[RPBE ΔSCF on r²SCAN+rVV10 geometries] Ru(0001) with one fcc-bound H atom per top-layer Ru atom, Ru atom (in a molecule with no bond to the surface; bonded to 10 C) of intact adsorbed Ru(EtCp)2, at a coverage of 0.99/nm² (remark: its lab check passed, but had no case like this; a charge-transfer final state, so the main line may lie higher; less sure for a transition metal in a compound): core-level Ru 3d5/2 binding energy (from the Fermi level, calibrated to one measured line) = 279.91 eV, core-level Ru 3d5/2 binding-energy shift (relative to the substrate's own line) = -0.08 eV